an extra Bi atom in organosilicate glass (SiCOH) with CH2 as a quarter of its bridges, charge +1, Fermi level at mid-gap, mean over cells' lowest sites | PBEsol on r²SCAN geometries (remark: not checked against measurements; the glass is a bond-switching model) | dissolution energy relative to bulk Bi: 3.12 eV | solution energy (atomic Bi reference): 0.22 eV
single Mo adatom on the bare W termination of WC(0001), adsorbed without reacting with the surface | RPBE (remark: the same calculation in r2SCAN+rVV10 missed its lab check) | energy released on adsorbing a free atom from vacuum (positive if exothermic): 4.38 eV
H-covered silicon (001) surface with 2×1 periodicity, apart from the reaction site, containing one subsurface Ga atom just under the reaction site, reaction SiHCl3(g) → SiHCl2* + Cl* (dissociative adsorption) at the two atoms of one dimer (bare Si and bare Si), surface cell area 2.36 nm² | rev-vdW-DF2//r²SCAN+rVV10 (remark: r2SCAN+rVV10 missed its lab check on barriers) | forward reaction barrier from the adsorbed state: 0.42 eV | apparent activation energy (TS relative to the separated reactants): 0.06 eV | barrier for the reverse reaction: 1.77 eV | ΔE‡_overall, largest rise from any state to a subsequent one: 0.42 eV
InGaZnO<sub>4</sub> with an amorphous structure, O atom (bonded to 2 Ga and 2 Zn; to 1 In, 1 Ga and 1 Zn without the defect; 3.38 Å from the defect) at interstitial H (charge -1; as a hydroxyl; nearest metals Zn at 2.4 Å, Zn at 2.4 Å, Zn at 2.5 Å, In at 2.7 Å and Ga at 2.8 Å) | LAK on r²SCAN geometries (remark: such values missed their lab check; a learned potential made the glass; metals trap two of the electrons, and in HSE06 such forms are almost never as stable as charge +1; includes a lasting rearrangement of the glass) | nuclear quadrupole coupling constant C_Q of ¹⁷O: -4.13 MHz